First-principles data

Within LAK with a full core hole on r2SCAN geometries, an O atom (of a hydroxyl; neighbours Ga at 1.97 Å (which has 4 O), In at 2.24 Å (5 O), Zn at 2.31 Å (5 O); H at 0.966 Å; 0.97 Å from the defect) at interstitial H (charge +1; as a hydroxyl; nearest metals Ga at 2.4 Å, In at 2.6 Å, Zn at 2.8 Å, Ga at 3.2 Å and Zn at 3.3 Å) in low-density a-InGaZnO$_{4}$ (ρ = 4.75 g/cm³) (remark: such values missed their lab check; a learned potential made the glass) is found to have a shift in the O K-edge absorption threshold with respect to the same atom without the defect of 0.97 eV and an O K-edge absorption centroid shift relative to the same atom without the defect of 0.49 eV.
a two-atom system of uncharged N and Ar in free space (lowest electronic state found, relative to the separate atoms) was studied in scalar-relativistic PBE0 (remark: not checked against measurements), where its interaction energy ΔE$_{int}$ at 0.8 Å equals 74.74 eV, its interaction energy ΔE$_{int}$ at 0.9 Å equals 43.41 eV, its interaction energy ΔE$_{int}$ at 1 Å equals 25.66 eV, its interaction energy ΔE$_{int}$ at 1.1 Å equals 15.65 eV, its interaction energy ΔE$_{int}$ at 1.2 Å equals 9.998 eV and its interaction energy ΔE$_{int}$ at 1.3 Å equals 6.798 eV.
Within rev-vdW-DF2, SiF adsorbed on the Mo(110) surface precovered with 14.3 × 10^14 Si atoms/cm² (1.12 nm² cell) (remark: this method missed its lab check on clean surfaces) is found to have a formation energy taking HF(g), SiH$_{4}$(g) and H$_{2}$(g) as reference states of -1.42 eV and a coverage-induced change in adsorption energy from the clean surface (positive if weaker) of 1.24 eV.
Within PBE0-D3(BJ)/SMD//B3LYP-D4 with no outer waters and a literature proton hydration energy, the aqueous half-reaction [Pt(OH)2(H2O)4]²⁺ + 2 e⁻ ⇌ [Pt(OH)2(H2O)2] + 2 H2O (remark: the same calculation in ωB97M-V/SMD missed its lab check; the method's mean absolute error on like measurements is 0.38 V) is found to have a standard reduction potential vs. SHE of 1.13 V.
Within r2SCAN+rVV10 on rescaled rev-vdW-DF2 geometries, Si in place of one Mo atom 1.5 Å below the Si-terminated Mo3Si(110) surface (Si relaxes off the site) (remark: the same calculation in rev-vdW-DF2 missed its lab check on pure metals) is found to have an energy to replace one molybdenum atom with silicon using the elemental solids as reservoirs of 0.53 eV and a segregation energy E$_{seg}$ with respect to the same type of site at a depth of 4.1 Å (negative if this site is favoured) of -0.63 eV.
Within harmonic transition-state theory on optB88-vdW//rev-vdW-DF2, *SiH$_{2}$(CH$_{3}$)$_{2}$ → *SiH(CH$_{3}$)$_{2}$ + *H over Cu(111) (remark: the same calculation in rev-vdW-DF2 missed its lab check on barriers) is found to have a 200 °C forward rate constant, log10(k/s⁻¹) of 11.9, a 300 °C forward rate constant, log10(k/s⁻¹) of 12.0, a 400 °C forward rate constant, log10(k/s⁻¹) of 12.1, a lg(k$_{rev}$/s⁻¹) at 300 °C, site-normalised, unit coverages of 9.8 and a log₁₀ of the surface reaction probability per collision from the gas phase at 300 °C of -0.4.
the hydrolytic scission of the Si–Si bond of the silicon model cluster SiH(SiH$_{3}$)$_{2}$-SiH$_{3}$ in water with F⁻ assistance (3 further explicit waters, etchant at 1 mol/L, associative path) was studied in ωB97M-V/SMD//B3LYP-D4 (remark: this method missed its lab check), where its relative electronic energy of the product complex (separated reactants set to zero) equals -75.9 kJ mol⁻¹.
The etch step (*Ge)2(*GeBr)GeBr + HBr(g) → (*Ge)(*GeBr)GeBr2 + *GeH (HBr breaking the Ge-Ge back bond) on Ge(100)-(2×1), with one Br on each dimer atom (1.28 nm² cell) was studied in r2SCAN+rVV10, where its final-state length of the newly formed Ge–Br bond equals 2.31 Å and its final-state length of the newly formed Ge–H bond equals 1.54 Å.
Within r2SCAN-D4//ωB97X-D3(BJ), gas-phase CFClI fragmenting into CFCl and atomic iodine (remark: not checked against measurements) is found to have a ΔE$_{diss}$(0 K) of 1.53 eV.
the aqueous conversion of [Hf(C6H5O7)(OH)(H2O)3] (distorted capped trigonal prismatic, singlet, ligand bound by 1 alcohol O and 2 carboxyl O, protonated at carboxyl O) to [Hf(C6H6O7)(OH)2(H2O)] (octahedral, singlet, ligand bound by 1 alcohol OH and 2 carboxyl O, protonated at carboxyl O and coordinated alcohol O) (balanced by liquid water; ligand, in any protonation state: citrate) was studied in LC-ωPBE-D3(BJ)/SMD//B3LYP-D4 with no outer waters (remark: not checked against measurements), where its ΔG° at 25 °C equals 1.4 kJ mol⁻¹.
Within scalar-relativistic r2SCAN, a two-atom system of uncharged Na and Pd in free space (lowest electronic state found, head-on collision, by centre-of-mass energy) (remark: not checked against measurements) is found to have a minimum approach distance at an energy of 1 eV of 1.838 Å, a minimum approach distance at an energy of 3 eV of 1.686 Å, a minimum approach distance at an energy of 10 eV of 1.454 Å, a minimum approach distance at an energy of 30 eV of 1.224 Å, a minimum approach distance at an energy of 100 eV of 0.960 Å and a minimum approach distance at an energy of 300 eV of 0.720 Å.
The reaction OH* + aniline → NHPh* + H2O on hydroxylated m-HfO$_{2}$(-111) (2.3 terminal OH/nm², 2.3 bridging OH/nm²) (1.31 nm² cell, gas at 10 Pa) was studied in transition-state theory on HSE06-D3(BJ)//r2SCAN+rVV10 (remark: not checked against measurements; with estimated vibrations), where its E$_{A}$ (Arrhenius) for volatile product desorption at 250 °C equals 0.97 eV and its 250 °C desorption rate constant of the gaseous product, as log10(k/s⁻¹) equals 7.2.